Calculated properties

* yttrium indium nitride YIn3N4 in Pm-3m, cubic, neutral vacancy on the Y sublattice, 32-atom cell: DFT-PBEsol density of states within about 0.4 eV of the Fermi level 0.566 states/eV per atom
* iridium tin germanide Ir12Sn3Ge in P-42m, tetragonal: DFT-r2SCAN density of states within about 0.4 eV of the Fermi level 0.642 states/eV per atom
* CaSb3 in C2/m, neutral Sb vacancy (5-fold site), 32-atom cell: DFT-HSE06 density of states within about 0.4 eV of the Fermi level 0.173 states/eV per atom
* MgTiFe4 in F-43m, Zr substituting for Ti, 1 in 4: DFT-PBEsol (remark: doubtful) density of states within about 0.4 eV of the Fermi level 0.817 states/eV per atom, spin polarisation near the Fermi level 5.60 %, net spin moment of the cell 21.1 μB, largest spin moment on one atom 1.567 μB
* Sn3Se4 in R-3m, neutral Sn vacancy (site 1 of 2), 28-atom cell: DFT-HSE06 density of states within about 0.4 eV of the Fermi level 0.341 states/eV per atom
* Ir-Rh-In compound IrRhIn2 in P4/mmm, tetragonal: HSEsol density of states within about 0.4 eV of the Fermi level 0.325 states/eV per atom
* Ta16V2N9 in C2/m, middle pair: DFT-r2SCAN density of states within about 0.4 eV of the Fermi level 0.400 states/eV per atom, interaction energy of the pair (negative for attraction) -0.012 eV
* Ru-Cu compound RuCu5 in C2/m, monoclinic: DFT-PBEsol density of states within about 0.4 eV of the Fermi level 0.531 states/eV per atom
* tantalum boride Ta3B4 in Immm, orthorhombic, Fe replacing Ta (7-fold site), 1 in 15: DFT-r2SCAN density of states within about 0.4 eV of the Fermi level 0.247 states/eV per atom, spin polarisation near the Fermi level -13.68 %, net spin moment of the cell 3.22 μB, largest spin moment on one atom 2.809 μB
* tantalum niobium molybdenum phosphide TaNbMoP3 in Cm, monoclinic, neutral vacancy on the P sublattice (next to 2 Mo, 1 Nb and 3 Ta), 36-atom cell: OFR2 density of states within about 0.4 eV of the Fermi level 0.450 states/eV per atom
* La-Au-Al compound LaAuAl in Imm2, orthorhombic, neutral vacancy on the La sublattice (12-fold site), 24-atom cell: DFT-PBEsol density of states within about 0.4 eV of the Fermi level 0.670 states/eV per atom
* L12 TiAl3 in Pm-3m, cubic, In replacing Ti, 1 in 8: DFT (LDA) density of states within about 0.4 eV of the Fermi level 0.552 states/eV per atom
* rock-salt ScSe, Zn replacing Sc, 1 in 16: DFT-r2SCAN density of states within about 0.4 eV of the Fermi level 0.576 states/eV per atom
* Sr-In-Sn compound Sr2InSn in P2_1/m, monoclinic, Hf replacing Sr (next to 4 In and 3 Sn), 1 in 16: r2SCAN+D3(BJ)-ATM density of states within about 0.4 eV of the Fermi level 0.430 states/eV per atom
* Pd3Te2 in R32, neutral Pd-on-Te antisite, 35-atom cell: DFT-PBEsol density of states within about 0.4 eV of the Fermi level 0.488 states/eV per atom
* Ti-Mn compound Ti3Mn2 in P4/mmm, tetragonal, Re replacing Mn (site 1 of 2), 1 in 16: DFT-PBEsol density of states within about 0.4 eV of the Fermi level 1.299 states/eV per atom, net spin moment of the cell 0.000 μB, largest spin moment on one atom 0.000 μB
* vanadium tungsten molybdenum silicide VW2MoSi8 in P4/mmm, tetragonal, Ge replacing Si (next to 5 Si, 4 V and 1 W), 1 in 32: r2SCAN+D3(BJ) density of states within about 0.4 eV of the Fermi level 0.213 states/eV per atom
* gadolinium nickel oxide GdNi7O12 in Im-3, cubic, Ge replacing Ni (6-fold site), 1 in 14: DFT-r2SCAN density of states within about 0.4 eV of the Fermi level 0.346 states/eV per atom, spin polarisation near the Fermi level -13.65 %, net spin moment of the cell 26.94 μB, largest spin moment on one atom 6.753 μB
* TaW3S2Se6 in P-6m2, P substituting for Se (site 1 of 3), 1 in 18: rVV10 density of states within about 0.4 eV of the Fermi level 0.189 states/eV per atom
* CuSnZnMnSe4 in C2, monoclinic: DFT-HSE06 density of states within about 0.4 eV of the Fermi level 0.133 states/eV per atom, spin polarisation near the Fermi level -29.23 %, largest spin moment on one atom 4.498 μB
* SnAsTe3 in P-1, triclinic, Bi replacing Te (4-fold site), 1 in 18: DFT-r2SCAN (remark: doubtful: the cells may differ in a second way, such as a distortion that only some of them made, so their differences needn't come from the stated change) density of states within about 0.4 eV of the Fermi level 0.280 states/eV per atom
* BaAg2Bi2 in P-1, Pb substituting for Ag (6-fold site), 1 in 12: DFT-r2SCAN density of states within about 0.4 eV of the Fermi level 0.315 states/eV per atom
* Fe-Pt-Cu compound FePtCu in Imm2, orthorhombic: r2SCAN+rVV10 density of states within about 0.4 eV of the Fermi level 0.491 states/eV per atom, spin polarisation near the Fermi level -43.93 %, largest spin moment on one atom 3.276 μB
* tantalum niobium nickel silicide Ta3NbNi4Si4 in Pm, monoclinic: DFT-PBEsol density of states within about 0.4 eV of the Fermi level 0.574 states/eV per atom, shear modulus (Hill average) 104.7 GPa, Young's modulus (Hill average) 273.3 GPa, highest zone-centre vibration of the computed cell 431.1 cm⁻¹, energy of mixing from NbNiSi and TaNiSi in the Pnma structure -0.760 meV/atom, Poisson's ratio (Hill average) 0.305
* Ni3Ga7 in Im-3m, neutral Ni vacancy, 40-atom cell: SOGGA density of states within about 0.4 eV of the Fermi level 0.250 states/eV per atom
* Mg-Y-Ir-Zn compound Mg3Y3Ir2Zn in P31m, trigonal, neutral interstitial Zn, 27-atom cell: DFT-r2SCAN density of states within about 0.4 eV of the Fermi level 0.593 states/eV per atom
* Pd-Ni-Au-In compound PdNiAuIn2 in P3m1, trigonal: BEEF-vdW density of states within about 0.4 eV of the Fermi level 0.455 states/eV per atom
* Sr-Ni-Ga-Sn compound Sr2Ni4Ga3Sn in C222, orthorhombic: optB88-vdW density of states within about 0.4 eV of the Fermi level 0.585 states/eV per atom
* Ba-Ir-Pd-In compound BaIrPdIn2 in Cmme, orthorhombic: r2SCAN+SOC density of states within about 0.4 eV of the Fermi level 0.545 states/eV per atom
* alpha-WP2, Ir replacing W, 1 in 12: DFT-r2SCAN density of states within about 0.4 eV of the Fermi level 0.271 states/eV per atom
* Y3Sc3AsS5 in Cm, monoclinic: DFT-r2SCAN density of states within about 0.4 eV of the Fermi level 0.460 states/eV per atom, shear modulus (Hill average) 54.13 GPa, Young's modulus (Hill average) 136.8 GPa, energy of mixing from Sc6AsS5 and Y6AsS5 in the C2/m structure 22.03 meV/atom, Poisson's ratio (Hill average) 0.264, longitudinal speed of sound in a polycrystal 6.187 km/s
* SnZrNb2S8 in P2/m, neutral Sn-on-Nb antisite (site 2 of 2), 24-atom cell: DFT-r2SCAN density of states within about 0.4 eV of the Fermi level 0.370 states/eV per atom